formula  symmetry  case  method  ⟨d_NN⟩ [Å]  slab thickness d between the centres of the outermost atoms [Å]  shortest interatomic distance [Å]
Ag2HgGeS2Te2(110) surface  #42  12.0 Å thick  DFT-PBEsol  2.437  12.25  2.210
Ag3CuAl2(110) surface  #99  10.7 Å thick  DFT-r2SCAN  2.628  8.583  2.424
CaAu2In(10-10) surface  #194  8.1 Å thick  DFT-r2SCAN  2.864  6.579  2.761
CaLa4Ag5(110) surface  #123  10.5 Å thick  DFT-r2SCAN  3.112  8.351  3.065
TaMoSi(100) surface  #62  3.4 Å thick  DFT-r2SCAN  2.484  1.766  2.479
NbAlC  P4/nmm  (110) surface, 4.4 Å film  DFT-r2SCAN  2.056  2.431  2.015
Li2Cu2TiS4  I-42m  (001) surface, 16.8 Å film  DFT-r2SCAN  2.290  15.40  2.208
Sr2HfBiO6(010) surface  #14  11.9 Å thick  DFT-r2SCAN  2.118  10.89  1.895
rutile TiO2  P42/mnm  (001) surface, 4.4 Å film  DFT-r2SCAN  1.869  2.881  1.853
clinopyroxene cobalt metagermanate(001) surface  -  7.4 Å thick  DFT-HSE06  1.782  6.503  1.688
ScNbGe  P4/nmm  (001) surface, 7.4 Å film  DFT-r2SCAN  2.797  4.959  2.774
CuInS2  Pnma  (100) surface, 12.8 Å film  DFT-HSE06  2.283  12.23  2.155
TiNbCAs(11-20) surface  #187  8.1 Å thick  DFT-PBEsol  2.212  7.077  2.071
In3GaAl2N6(100) surface  #5  14.9 Å thick  DFT-HSE06  1.937  13.44  1.792
MoCoNi  P3m1  (11-20) surface, 3.9 Å film  DFT-PBEsol  2.356  2.437  2.218
MgSc2Se  R-3m  (11-20) surface, 5.4 Å film  DFT-r2SCAN  2.701  4.440  2.608